Calculations on the C54 TiSi2(001)/bilayer-graphene coincidence interface with Ni at a substitutional Ti site (substituting for Ti 1.6 Å from the interface plane, one solute atom per 0.59 nm², matched at 1:4 surface cells, rotated by 0.1°, graphene strained by -2.8% and -3.4%, with a the shortest axis and c the longest) with r²SCAN+rVV10 (remark: not checked against measurements; an idealized interface, with no sites tried inside the graphene) yield a segregation energy from a substitutional site in bulk TiSi2 (negative if bound) of -1.48 eV.
Calculations on substitutional Sn on Si sites at the (113) twin boundary of C54-TiSi2 (substituted atom: Si, distance to boundary plane: 1.6 Å, area per solute: 0.72 nm², axis convention: a < b < c) with r2SCAN meta-GGA (remark: not checked against measurements) yield a segregation energy from a substitutional site in bulk TiSi2 (negative if bound) of 0.02 eV.